{"formula": "Ba₃Sc₂F₁₂", "sg": "P4/mbm, no. 127", "xc": "r²SCAN", "net magnetic moment [μB per atom]": 0.00}
{"formula": "Zr₃TiTa₁₆N₂₄", "sg": "P312, no. 149", "xc": "r²SCAN", "net magnetic moment [μB per atom]": 0.00}
{"formula": "NaFe₂V₃O₈", "sg": "P4₃2₁2, no. 96", "xc": "r2SCAN+U", "net magnetic moment [μB per atom]": 0.29}
{"formula": "CsLu(O2)2", "sg": "I41/a", "xc": "r2SCANh", "net magnetic moment [μB per atom]": 0.00}
{"formula": "Sc₃ZnH₄", "sg": "P4/mmm, no. 123", "xc": "r²SCAN", "net magnetic moment [μB per atom]": 0.00}
{"formula": "Zr2RuRh5B", "sg": "I4mm", "xc": "r²SCAN", "net magnetic moment [μB per atom]": 0.00}
{"formula": "ZnCo₂Se₄", "sg": "C2/m, no. 12", "xc": "r2SCAN+rVV10", "net magnetic moment [μB per atom]": 0.00}
{"formula": "Sr₄Al₇Ge₁₆", "sg": "P4̄3n, no. 218", "xc": "r²SCAN", "net magnetic moment [μB per atom]": 0.00}